PBE run on Zn2Mn3O8 (zinc manganese oxide) [R-3m, No. 166] finished: ρ_calc = 5.05 g/cm^3, decomposition energy (negative if stable) = 72 meV/atom, cohesive energy E_c = 4.54 eV atom⁻¹ [experiment: Zn2Mn3O8 (ordered spinel): density 5.06 g/cm³ (X-ray density)]
r2SCAN+U run on Rb2V3O8 (rubidium vanadium oxide) [P4bm, No. 100] finished: ρ_calc = 3.38 g/cm^3, decomposition energy (negative if stable) = -26 meV/atom
PBEsol run on Li4SnS4 [Fmm2] finished: ρ_calc = 2.60 g/cm^3 [experiment: Li4SnS4 (orthorhombic, Pnma): density 2.552 g/cm³ (X-ray density)]
r2SCAN+U+rVV10 run on Mn(HF2)2 [I4/mcm] finished: ρ_calc = 3.47 g/cm^3, decomposition energy (negative if stable) = 31 meV/atom
r2SCAN+U run on LiTiF4 (lithium titanium fluoride) [I4_1md, No. 109] finished: ρ_calc = 3.21 g/cm^3, decomposition energy (negative if stable) = 22 meV/atom
r2SCAN run on ErRh2Cd intermetallic [Fm-3m, No. 225] finished: ρ_calc = 11.53 g/cm^3, decomposition energy (negative if stable) = 27 meV/atom, density of states at the Fermi level = 0.52 per eV per atom
r2SCAN run on LiPaN2 (lithium protactinium nitride) [I4_1/amd, No. 141] finished: ρ_calc = 7.93 g/cm^3, decomposition energy (negative if stable) = -194 meV/atom, cohesive energy E_c = 5.99 eV atom⁻¹
r2SCAN run on B2 Eu1 O6 Zr1 [R-3, No. 148] finished: ρ_calc = 4.92 g/cm^3, decomposition energy (negative if stable) = 0 meV/atom, cohesive energy E_c = 6.87 eV atom⁻¹
r2SCAN run on LiNi2Si (lithium nickel silicide) [Fm-3m, No. 225] finished: ρ_calc = 6.13 g/cm^3, cohesive energy E_c = 4.37 eV atom⁻¹, density of states at the Fermi level = 0.54 per eV per atom
r2SCAN run on diboron trioxide [C2, No. 5] finished: ρ_calc = 1.85 g/cm^3, cohesive energy E_c = 6.69 eV atom⁻¹ [experiment: B2O3 (amorphous): density 1.85 g/cm³ (annealed glass); B2O3 (phase not stated): cohesive energy 748.81 kcal/mol, or 6.4943 eV per atom (single crystal, 0 K)]
r2SCAN run on ordered Zr2Ge0.5Si0.5 [P4/nmm, No. 129] finished: ρ_calc = 6.47 g/cm^3, decomposition energy (negative if stable) = 101 meV/atom, cohesive energy E_c = 5.93 eV atom⁻¹, density of states at the Fermi level = 0.55 per eV per atom
PBE run on thallium monofluoride [Cmcm, No. 63] finished: ρ_calc = 7.09 g/cm^3, decomposition energy (negative if stable) = 9 meV/atom, cohesive energy E_c = 3.31 eV atom⁻¹ [experiment: TlF (Pbcm): density 8.36 g/cm³ (293 K), cohesive energy 582 kJ/mol, or 3.02 eV per atom (heats of formation)]
r2SCAN run on LiSr2Mg intermetallic [Pm-3m, No. 221] finished: ρ_calc = 2.26 g/cm^3, decomposition energy (negative if stable) = 25 meV/atom, cohesive energy E_c = 1.74 eV atom⁻¹, density of states at the Fermi level = 0.93 per eV per atom
r2SCAN+rVV10 run on TlHgCl3 [Pm-3m] finished: ρ_calc = 5.99 g/cm^3, decomposition energy (negative if stable) = 77 meV/atom, cohesive energy E_c = 2.35 eV atom⁻¹
r2SCAN+rVV10 run on Sr(OH)2·H2O [Cm, No. 8] finished: ρ_calc = 2.84 g/cm^3, cohesive energy E_c = 4.13 eV atom⁻¹
r2SCAN+rVV10 run on LiCa4 intermetallic [R-3m, No. 166] finished: ρ_calc = 1.43 g/cm^3, decomposition energy (negative if stable) = 57 meV/atom, cohesive energy E_c = 2.05 eV atom⁻¹, density of states at the Fermi level = 1.23 per eV per atom
r2SCAN run on Br3 Cd1 Cs2 I1 [P2_1/m, No. 11] finished: ρ_calc = 4.00 g/cm^3, decomposition energy (negative if stable) = 2 meV/atom, cohesive energy E_c = 2.68 eV atom⁻¹
r2SCAN run on Cr2V3Se6 [P-31m] finished: ρ_calc = 5.75 g/cm^3, cohesive energy E_c = 4.24 eV atom⁻¹
r2SCAN+rVV10 run on B2 Be9 C2 [P4/mmm, No. 123] finished: ρ_calc = 2.29 g/cm^3, decomposition energy (negative if stable) = 168 meV/atom, cohesive energy E_c = 4.84 eV atom⁻¹, density of states at the Fermi level = 0.05 per eV per atom
r2SCAN+U run on CsCr2F5 (cesium chromium fluoride) [C2/c, No. 15] finished: ρ_calc = 4.11 g/cm^3
PBE run on L21 Co2FeSn finished: ρ_calc = 9.01 g/cm^3, decomposition energy (negative if stable) = 75 meV/atom, cohesive energy E_c = 4.53 eV atom⁻¹, density of states at the Fermi level = 0.74 per eV per atom
r2SCAN+rVV10 run on TlGe3TaO9 [P-6c2] finished: ρ_calc = 5.74 g/cm^3, decomposition energy (negative if stable) = 49 meV/atom, cohesive energy E_c = 5.54 eV atom⁻¹
r2SCAN+rVV10 run on Bi1 Br1 Ca1 Cl1 [R-3m, No. 166] finished: ρ_calc = 4.62 g/cm^3, decomposition energy (negative if stable) = 50 meV/atom, cohesive energy E_c = 3.75 eV atom⁻¹
r2SCAN+U run on Ca2CoRuO5 (calcium cobalt ruthenium oxide) [Cc, No. 9] finished: ρ_calc = 4.67 g/cm^3, decomposition energy (negative if stable) = 49 meV/atom, density of states at the Fermi level = 0.08 per eV per atom